* AlZr3Se (Cmcm, #63), lattice fixed to that of Zr3AlS: DFT (r2SCAN) electronic density of states near the Fermi level (within about 0.2 eV) 0.712 states/eV per atom
* Al2Y (Fd-3m, #227): DFT-PBEsol electronic density of states near the Fermi level (within about 0.2 eV) 0.640 states/eV per atom
* Ag7In (Fmmm), on the lattice of Ag7Al: DFT (r2SCAN) electronic density of states near the Fermi level (within about 0.2 eV) 0.264 states/eV per atom
* V2UO6 (C2/m, #12): OFR2 (remark: doubtful) electronic density of states near the Fermi level (within about 0.2 eV) 0.573 states/eV per atom, spin polarization near the Fermi level 100 %
* AlMnRuZr (F-43m, #216), +1.6% uniaxial strain parallel to [001]: OFR2 electronic density of states near the Fermi level (within about 0.2 eV) 0.892 states/eV per atom, ⟨v_F⟩ 1.740 10⁵ m/s, spin polarization near the Fermi level -89.70 %, maximum site-projected spin moment 2.137 μ_B
* MAX-phase GaMo2C, -0.8% uniaxial strain parallel to [0001]: LDA+SOC electronic density of states near the Fermi level (within about 0.2 eV) 0.587 states/eV per atom
* CoAg2AuIn2 (P3m1), on the lattice of CoAg2CuIn2: DFT (r2SCAN) electronic density of states near the Fermi level (within about 0.2 eV) 0.288 states/eV per atom, spin polarization near the Fermi level -21.24 %, maximum site-projected spin moment 1.825 μ_B
* AgRh5 (Cmmm, #65): BEEF-vdW electronic density of states near the Fermi level (within about 0.2 eV) 1.891 states/eV per atom
* CuZr3N (Cmcm, #63): hybrid DFT (HSE06) electronic density of states near the Fermi level (within about 0.2 eV) 0.509 states/eV per atom
* Cs2CaCu2S4 (C2/m): hybrid DFT (HSE06) electronic density of states near the Fermi level (within about 0.2 eV) 0.411 states/eV per atom
* Sn2In2Au5 (P-3m1, #164): DFT-PBEsol electronic density of states near the Fermi level (within about 0.2 eV) 0.347 states/eV per atom
* Al4CuIrBa2 (Amm2, #38), +2.4% equibiaxial strain in (100), other strain components zero: DFT (r2SCAN) electronic density of states near the Fermi level (within about 0.2 eV) 0.514 states/eV per atom, strain energy per atom 10.56 meV atom⁻¹, average in-plane stress (tensile positive) 2.906 GPa